First-principles data

Crystal & Space group & Method & Remark & Average volume per atom [Å³ per atom] \\
\hline
Heusler Co2MnGa & Fm-3m & HSE06 & doubtful & 13.5 \\
CaPdCu4 & F-43m & LDA & - & 13.6 \\